Computed values

Within hybrid DFT (HSE06), monoclinic MgAuGaSe3 [Cm] (on the lattice of MgAgGaSe3) is found to have a calculated band gap of 0.71 eV.
Within DFT (r2SCAN), cubic Co4HfV3 [Im-3m] is found to have a density of 9.034 g/cm³, a mean distance to the nearest neighbour of 2.568 Å, a lattice constant a of 5.929 Å, a mean distance from V to its 8 nearest neighbours of 2.568 Å and a mean distance from Hf to its 8 nearest neighbours of 2.568 Å.
Within DFT (PBEsol), rhombohedral B4PAsSb2 [R3m] is found to have a volume of 15.1 Å³/atom.
trigonal ZrTaSnS6 [P3m1] was studied in HISS, where its calculated band gap equals 0.00 eV.